half-Heusler ScAuSn in F4̄3m by r2SCAN shifted to the HSE06 gap → linear absorption coefficient (direct transitions, 589 nm) 43 per μm, ideal PCE at 0.5 μm absorber thickness (direct transitions only) 1.3 %
CoZr₆Br₁₅ in Im3̄m by r2SCAN+rVV10 shifted to the HSE06 gap → linear absorption coefficient (direct transitions, 589 nm) 17 per μm, ideal PCE at 0.5 μm absorber thickness (direct transitions only) 28.3 %
ErCu₃Fe₄O₁₂ in Im3̄ by r2SCAN+U shifted to the HSE06 gap → linear absorption coefficient (direct transitions, 589 nm) 4.0 per μm, ideal PCE at 0.5 μm absorber thickness (direct transitions only) 21.7 %
KNa2Bi in Fm-3m by r2SCAN+rVV10 shifted to the HSE06 gap → linear absorption coefficient (direct transitions, 589 nm) 12 per μm, ideal PCE at 0.5 μm absorber thickness (direct transitions only) 15.2 %
SrEuNiWO₆ in F4̄3m by r2SCAN+U shifted to the HSE06 gap → linear absorption coefficient (direct transitions, 589 nm) 25 per μm, ideal PCE at 0.5 μm absorber thickness (direct transitions only) 20.8 %
half-Heusler HoPtSb by r2SCAN shifted to the HSE06 gap → linear absorption coefficient (direct transitions, 589 nm) 25 per μm, ideal PCE at 0.5 μm absorber thickness (direct transitions only) 23.0 %
TiTcPtAl in F4̄3m by r2SCAN shifted to the HSE06 gap → linear absorption coefficient (direct transitions, 589 nm) 42 per μm, ideal PCE at 0.5 μm absorber thickness (direct transitions only) 24.2 %
diamond-cubic Ge in Fd-3m by r2SCAN shifted to the HSE06 gap → linear absorption coefficient (direct transitions, 589 nm) 14 per μm, ideal PCE at 0.5 μm absorber thickness (direct transitions only) 22.6 %
CuAl₅Se₈ in F4̄3m by r2SCAN shifted to the HSE06 gap → linear absorption coefficient (direct transitions, 589 nm) 2.8 per μm, ideal PCE at 0.5 μm absorber thickness (direct transitions only) 22.5 %
Sr₂CoZrO₆ in Fm3̄m by r2SCAN+U shifted to the HSE06 gap → linear absorption coefficient (direct transitions, 589 nm) 0.00 per μm, ideal PCE at 0.5 μm absorber thickness (direct transitions only) 7.0 %
KHgTlSe in F-43m by r2SCAN shifted to the HSE06 gap + SOC → linear absorption coefficient (direct transitions, 589 nm) 30 per μm, ideal PCE at 0.5 μm absorber thickness (direct transitions only) 32.4 %
Am₂Sn₂O₇ in Fd3̄m by r2SCAN shifted to the HSE06 gap → linear absorption coefficient (direct transitions, 589 nm) 0.00 per μm, ideal PCE at 0.5 μm absorber thickness (direct transitions only) 10.1 %
Bi₂MgS₄ in Fd3̄m by r2SCAN shifted to the HSE06 gap + SOC → linear absorption coefficient (direct transitions, 589 nm) 0.00 per μm, ideal PCE at 0.5 μm absorber thickness (direct transitions only) 11.6 %
Ga27As26N in F-43m by r2SCAN shifted to the HSE06 gap → linear absorption coefficient (direct transitions, 589 nm) 6.1 per μm, ideal PCE at 0.5 μm absorber thickness (direct transitions only) 15.0 %
LiLaPdSn in F4̄3m by r2SCAN shifted to the HSE06 gap → linear absorption coefficient (direct transitions, 589 nm) 56 per μm, ideal PCE at 0.5 μm absorber thickness (direct transitions only) 6.1 %
NbFeRuAl in F4̄3m by r2SCAN shifted to the HSE06 gap → linear absorption coefficient (direct transitions, 589 nm) 34 per μm, ideal PCE at 0.5 μm absorber thickness (direct transitions only) 24.4 %
Ag3InHfTe4 in P-43m by r2SCAN+rVV10 shifted to the HSE06 gap → linear absorption coefficient (direct transitions, 589 nm) 1.1 per μm, ideal PCE at 0.5 μm absorber thickness (direct transitions only) 19.8 %
CaTe2 in Pa-3 by r2SCAN+rVV10 shifted to the HSE06 gap → linear absorption coefficient (direct transitions, 589 nm) 0.00 per μm, ideal PCE at 0.5 μm absorber thickness (direct transitions only) 9.5 %
K₂FeNpO₆ in Fm3̄m by r2SCAN+U shifted to the HSE06 gap → linear absorption coefficient (direct transitions, 589 nm) 0.00 per μm, ideal PCE at 0.5 μm absorber thickness (direct transitions only) 3.0 %
ZnIr₂Te₄ in Fd3̄m by r2SCAN shifted to the HSE06 gap + SOC → linear absorption coefficient (direct transitions, 589 nm) 16 per μm, ideal PCE at 0.5 μm absorber thickness (direct transitions only) 15.6 %
Ra2ZnTeO6 in Fm-3m by r2SCAN shifted to the HSE06 gap → linear absorption coefficient (direct transitions, 589 nm) 0.00 per μm, ideal PCE at 0.5 μm absorber thickness (direct transitions only) 9.9 %
zinc polonide (ZnPo) in F4̄3m by r2SCAN+rVV10 shifted to the HSE06 gap → linear absorption coefficient (direct transitions, 589 nm) 9.2 per μm, ideal PCE at 0.5 μm absorber thickness (direct transitions only) 15.4 %
MnCr₂Se₂S₂ in F4̄3m by r2SCAN shifted to the HSE06 gap → linear absorption coefficient (direct transitions, 589 nm) 3.7 per μm, ideal PCE at 0.5 μm absorber thickness (direct transitions only) 14.9 %
vacancy-ordered double perovskite cesium tin(IV) iodide by r2SCAN+rVV10 shifted to the HSE06 gap → linear absorption coefficient (direct transitions, 589 nm) 7.4 per μm, ideal PCE at 0.5 μm absorber thickness (direct transitions only) 16.5 %